When ordered Mg$_{0.25}$Hg$_{0.75}$Se (No. 7) (+2% uniaxial deformation along [001]) is calculated with HSE12s, the calculated electronic band gap is 0.65 eV. We ran PBEsol0 on CdBe$_{2}$Se$_{3}$ (No. 9) and found that its calculated electronic band gap is 3.91 eV. When Cu$_{3}$NiPd (No. 15) (in the PdAuCu$_{3}$ lattice) is calculated with HSE, the calculated electronic band gap is 0.00 eV. We ran HSE12s on CuMgSTe (No. 123) (at a pressure of 4.5 GPa) and found that its calculated electronic band gap is 0.00 eV.